First-principles data

reaction AlH2(acac)* → AlH(acac)* + H* on Ru(0001), acac: acetylacetonate; RPBE//rev-vdW-DF2 (remark: this method puts whole depositions too far uphill); reaction energy for separately adsorbed reactants and products: -0.01 eV
amorphous ternary oxide containing gallium and zinc in a mole ratio of 1 to 1, Ga atom (bonded to 4 O; 3.15 Å from the defect) at interstitial H (charge +1; as a hydroxyl; nearest metals Ga at 2.4 Å, Ga at 2.4 Å, Ga at 2.9 Å, Ga at 3.1 Å and Ga at 3.7 Å); HSE06 on r2SCAN geometries (remark: such values missed their lab check; a learned potential made the glass); ⁷¹Ga quadrupolar coupling constant C_Q: -14.1 MHz
gas-phase reaction Sb(tBu)Cl2 → SbCl2 + tBu; CCSD(T)//PBE0-D3(BJ); bond dissociation enthalpy at 298 K: 230.4 kJ mol⁻¹
dissociation of an isolated ZnBr2 molecule into ZnBr and Br⁻ upon capture of a free electron; ωB97M-V//ωB97X-D3(BJ) (remark: not checked against measurements); minimum energy thermochemically required for the reaction at 0 K: 0.54 eV
amorphous InGaZnO_x (In/Ga/Zn molar ratio 2/1/2), O atom (bonded to 3 In and 1 Ga; 3.28 Å from the defect) at an O vacancy holding one H (charge +1; as H on metal; the missing O was bonded to 1 In, 1 Ga and 2 Zn; nearest metals Zn at 2.0 Å, Zn at 2.0 Å, Ga at 2.2 Å, In at 2.9 Å and Zn at 3.1 Å); HSE06 on r2SCAN geometries (remark: such values missed their lab check; a learned potential made the glass; includes a lasting rearrangement of the glass); ¹⁷O quadrupole coupling C_Q (eQV_zz/h): 3.08 MHz
hexagonal silicon carbide in No. 186, C interstitial at the C-core 90° basal Shockley partial dislocation, 4H polytype, Burgers vector 1/3⟨1-100⟩, line along ⟨11-20⟩, glide plane (0001), core structure: glide set, with the double-period reconstruction, one defect per 12.3 Å of line; HSE06 on r2SCAN geometries (remark: the same calculation in r2SCAN missed its lab check in Si); defect–dislocation binding energy at E_F = E_V + 0.49 eV, positive for attraction: 3.96 eV; defect–dislocation binding energy at E_F = E_V + 2.91 eV, positive for attraction: 5.72 eV
alpha-Ga2O3 in R-3c, vacancy on O's site, charge +2, no free-carrier scattering, 1e20 defects/cm³, averaged over directions; HSE06 (partly with r2SCAN force constants) + T-matrix and Boltzmann transport (remark: the same calculation in r2SCAN missed its lab check on dopants that give free carriers; the defect's scattering is probably a little low; the change in the bonds probably reaches beyond the atoms calculated; a lower structure may have been missed; this charge state may not be the stable one); phonon thermal conductivity at 200 K: 19.3 W/mK; phonon thermal conductivity at 400 K: 9.47 W/mK; phonon thermal conductivity at 600 K: 6.45 W/mK
rock-salt zirconium nitride in No. 225, H in an interstitial position, most stable configuration on the diffusion path; RPBE (remark: not checked against measurements); trace of the relaxation volume tensor: 3.1 Å3
Si–Si bond cleavage by aqueous OH⁻ at the (100)-like SiH2-Si edge site of the H-terminated Si10 cage cluster, with 3 extra explicit water molecules and 1 M etchant, via an associative route; B3LYP-D4/C-PCM (remark: this method missed its lab check); Gibbs free energy rise ΔG (25 °C, between the two barrier-defining points of ωB97M-V): 65.1 kJ mol⁻¹
the aqueous reaction CH3C(O)OOH + [SiH2(OH)(BH3)]⁻ → CH3COOH + [SiH2(OH)(OBH3)]⁻, undissociated molecules at 1 mol/L in pure water, no explicit solvent; ωB97M-V/C-PCM//B3LYP-D4 (remark: checked against only a few measurements); ΔG of reaction (25 °C): -477.0 kJ mol⁻¹
monoclinic HZO in No. 7, He in an interstitial position, atomically ordered alloy, minimum-energy site along the migration pathway; hybrid DFT (HSE06) (remark: a rival form or path lies close; not checked against measurements); P_min (q = 0), lowest principal value of the elastic dipole tensor P_ij (P > 0 for expansion): 4.1 eV; P_2 (q = 0), elastic dipole tensor eigenvalue with P_1 ≤ P_2 ≤ P_3 (positive for expansion): 5.7 eV; largest eigenvalue of the defect force-dipole tensor at charge 0 (positive when the defect expands the lattice): 7.3 eV
CH3-passivated Si(111) with one CH3 per outermost Si atom, etch step (*Si)3Si(CH3) + HF(g) + HF(g) → (*Si)2SiF(CH3) + *SiH + HF(g) (HF breaking the Si-Si back bond, with a second HF as the proton's relay), supercell cross-section 1.15 nm²; r2SCAN+rVV10; change in zero-point energy from the adsorbed reactant to the transition state: -0.04 eV; ΔE_ZPE of the transition state vs. separated reactants: 0.08 eV; vibrational zero-point term in the energy of co-adsorption of both unreacted molecules: 0.12 eV; ΔZPE of reaction (isolated reactants to isolated products): 0.05 eV
vapor-phase W(CO)2(PH3) splitting into neutral W(CO)(PH3) and CO fragments; CCSD(T)//ωB97X-D3(BJ) (remark: not checked against measurements; some of this molecule's thresholds have a large triples correction); bond dissociation energy D_0: 2.73 eV
wurtzite-type AlN with dysprosium substituted on 33.3% of the cation sites, cell and ions relaxed to zero stress, single Al32Dy16N48 SQS cell; hybrid DFT (HSE06); low-frequency dielectric constant for E ⊥ c, clamped cell: 10.08; clamped static relative permittivity along the c axis: 13.33
a-Si3N4 with 4.3 NH2/nm² and 4.3 NH/nm², bis(ethylcyclopentadienyl)ruthenium adsorbed on a full inhibitor layer of HCOOH (bound by HCOOH + NH2* → CHO2* + NH3; 4.3 per nm²), less one molecule per cell,, simulation cell cross-section 1.16 nm²; ωB97M-V//r2SCAN+rVV10 (remark: not checked against measurements; crowded by its periodic images; one patch of a glass that a learned potential made; the slab has a lower form); adsorption energy for molecular (undissociated) adsorption, negative if favourable: -1.15 eV
metathesis reaction SiBr4 + SiH2Cl2 → SiBr3Cl + SiH2BrCl in the gas phase; transition-state theory with Eckart tunneling on r2SCAN-D4//ωB97X-D3(BJ) (remark: not checked against measurements); common logarithm of the high-pressure limiting rate coefficient in cm³ molecule⁻¹ s⁻¹ at 100 °C: -39.8; common logarithm of the high-pressure limiting rate coefficient in cm³ molecule⁻¹ s⁻¹ at 200 °C: -34.4; common logarithm of the high-pressure limiting rate coefficient in cm³ molecule⁻¹ s⁻¹ at 300 °C: -30.8; common logarithm of the high-pressure limiting rate coefficient in cm³ molecule⁻¹ s⁻¹ at 400 °C: -28.3